Computed values

compound, space group, case, theory, "U_ads(OH, RPBE) [V]", electrosorption valence for OH adsorption with the RPBE functional
L10 MnIr, #123, pH: 0, RPBE, -0.15, -1.2